Calculated properties

HSE06-D3(BJ)//r2SCAN+rVV10 with a ωB97M-V cluster correction gives the etch step (*O)SiF3 + *Si-F → *O-*Si + SiF4(g) (SiF4 leaving, with a neighbour's F; once the site has reacted with 2 HF) on amorphous SiO2 with an areal fluorine density of 4.1 atoms/nm² (reacting Si initially has nearest neighbors F at 1.56, 1.57 and 1.57 Å and O at 1.60 Å and loses its bond to the one at 1.60 Å, 1.45 nm² cell) (remark: r2SCAN+rVV10 missed its lab check on barriers; one patch of a glass that a learned potential made; one site of one small amorphous model; the surface is metastable, as it has a lower form) an activation energy of 3.41 eV and a reverse barrier from the adsorbed products of 1.28 eV.
r2SCAN+rVV10 gives the etch step (*Ge)(*GeH)2GeH + N2O(g) → (*GeH)2GeH-O-*Ge + N2(g) (N2O inserting O into the Ge-Ge back bond) on Ge(110) surface with each topmost Ge atom bonded to one H atom (cell area 1.36 nm²) (remark: this method missed its lab check on barriers) an intrinsic activation barrier (referenced to the adsorbed reactants) of 2.30 eV, a relative TS energy (separated reactants = 0) of 2.16 eV, a reverse barrier from the adsorbed products of 4.63 eV and a maximum energy increase from any state to any later state along the reaction path, counting desorption of 2.30 eV.